DFT results

When Mg2TiCuZn2CdSi2 (Amm2) is calculated with DFT (r2SCAN), the mean distance from Ti to its 15 nearest neighbours is 3.019 Å.